Calculated properties

crystal	symmetry	method	mean atomic volume [Å³/atom]
Zn8Al15BO32	R-3m	r2SCANh	9.2
Ni<sub>6</sub>NbSc	Pmm2	MS2	12.2
OsAl<sub>8</sub>Ca<sub>3</sub>O<sub>16</sub>	P1	r2SCAN	10.4
NiOsO4	Cmmm	r2SCAN	10.2
rock-salt BaO	-	r2SCAN	21.3
HfGeAs	P4/nmm	r2SCAN	18.4
AlMnPt<sub>2</sub>	I4/mmm	r2SCAN	14.7
SnBi<sub>2</sub>CaO<sub>6</sub>	R3	HSE06	15.1